| compound | space group | case | method | remark | result |
|---|---|---|---|---|---|
| one added water molecule (whole or as two hydroxyls) in amorphous In-Ga oxide (In:Ga = 3:1) | - | at a site beside a void where it rests at charge 0 as two hydroxyls, with O bonded to In at 2.08 Å, In at 2.18 Å, and O bonded to Ga at 2.02 Å, In at 2.11 Å, Fermi level at the conduction band minimum, against water vapour | HSE06 (relaxed in HSE06) | a learned potential made the glass; not checked against measurements, and a related check on crystals missed; without dispersion; one site in one model | formation energy of the defect in the 0 charge state -0.55 eV |
| aqueous cleavage of the Si-O bond of Si(OH)2F-OSiH3 (a cluster model of SiO2) by water (helped by NH4⁺) | - | 3 additional explicit water molecules, 1 M etchant, associative mechanism | PBE0-D3(BJ)/SMD//B3LYP-D4 | this method missed its lab check; in ωB97M-V/SMD it lies below a neighboring minimum, so is no barrier from that side | relative Gibbs energy of TS2 (hydrogen transfer, 25 °C, separated reactants as zero) 47.0 kJ/mol; Gibbs energy ΔG of transition state 3 (hydrogen transfer step) with respect to infinitely separated reactants at 25 °C 52.2 kJ/mol |
| silicon (100)-(2×1) with a single hydrogen on each dimer atom | - | etch step (*Si)Si(OH)3 + HF(g) → *SiH + SiF(OH)3(g) (HF breaking the last Si-Si back bond; once the site has reacted with 2 H2O), 1.18 nm² supercell | ωB97M-V//r2SCAN+rVV10 with a CCSD(T) cluster correction | r2SCAN+rVV10 missed its lab check on barriers | E(TS) − E(adsorbed state) 1.75 eV; energy of the TS referenced to the separated reactants 1.34 eV; activation energy of the reverse reaction, measured from the adsorbed products 3.32 eV |
| one W atom on free-standing monolayer 1H-WSe2 with O in place of one Se of the upper face | - | where it lands from below | r2SCAN+rVV10 | this method missed its lab check | height above the mid-plane of the sheet -3.66 Å |
| initially bare (110)-oriented InP after a surface uptake of 6.1 × 10¹⁴ HBr/cm² | - | removal of one surface atom as InBr3(g), 1.47 nm² supercell | rev-vdW-DF2//r2SCAN+rVV10 | not checked against measurements; a rebuilt layer, which a real surface needn't reach; an upper bound | E_removal (easiest site found, any ligands from the surface) 1.59 eV |
| non-crystalline SiO2 with 4.1 surface OH groups per square nanometer | - | reaction O-H* + Hf(NEtMe)4 → O-Hf(NEtMe)3* + HNEtMe (Hf(NEtMe)4 = tetrakis(ethylmethylamido)hafnium) at a full inhibitor layer of trimethoxy(propyl)silane (bound by Si(nPr)(OMe)3 + H* → SiC5H13O2* + CH4O; 2.8 per nm²), less one molecule per cell,, surface cell area 1.45 nm² | ωB97M-V//r2SCAN+rVV10 | not checked against measurements; from a constrained structure, not a true saddle; one patch of a glass that a learned potential made; the slab has a lower form | transition-state energy referenced to the reactants at infinite separation -1.15 eV |
| cubic elemental rhodium (Rh) | Fm-3m | free-standing (110) slab, 1.21 nm thick,, 9-atomic-layer-thick film | PBEsol on rescaled r2SCAN geometries | this method missed its lab check on elements' work functions | work function Φ 4.64 eV |
| (0001)-oriented wurtzite AlN between short-circuited cobalt-terminated CoAl(001) electrodes | - | single-domain film of 8 cation layers, abrupt interfaces, CsCl-type CoAl coherently strained to the film | PBEsol on r2SCAN+rVV10 geometries | not checked against measurements | electric field across the film thickness (negative when opposing the polarisation) -3.0 MV/cm |
| V_O near the SiO2/Si(001) interface | - | 0.2 Å deep on the Si side of interface 2, 2 Si bonds at the site | HSE06 | one site in one model | net spin magnetic moment in charge state 0 0.00 μB; minimum Si–Si distance across the vacancy (q = 0) 2.58 Å |
| fluorinated monoclinic ZrO2(-111), with 18.0 F per nm² | - | reaction ZrBr2* + 2 F* → Zr vacancy + ZrF2Br2(g) at a top Zr atom (originally bonded to already come out onto the surface, 6.4 Å from its site, and has 6 F), in a rebuilt form of the surface, 1.33 nm² cell | HSE06-D3(BJ)//r2SCAN+rVV10 | not checked against measurements; the surface has many rebuilt forms, and lower ones may exist; the surface is metastable, as it has a lower form | ΔE_des of the etch product 2.49 eV |
| atomic H adsorbed on GaN(10-10), with one NH2 on each top Ga and one H on each top N | - | areal density of adsorbates: 1.01 nm⁻² | r2SCAN+rVV10 | not checked against measurements; a self-trapped state could be lower; the gap nearly closes, so it's sensitive to the cell and method | adsorption energy E_ads (negative = exothermic) -1.18 eV; E_ads (vs. ½ H2) 1.16 eV |
| amorphous In-Ga-Zn oxide (In:Ga:Zn = 1:1:2) | - | O atom (bonded to 1 In, 1 Ga and 1 Zn; 3.02 Å from the defect) at interstitial H (charge -1; as H on metal; nearest metals Zn at 1.7 Å, In at 1.9 Å, Ga at 2.9 Å, Zn at 3.4 Å and Zn at 3.5 Å) | HSE06 on r2SCAN geometries | such values missed their lab check; a learned potential made the glass; usually not the lowest form at this charge; the sign means little, as η is near 1 | ¹⁷O quadrupole coupling constant (C_Q) 3.65 MHz |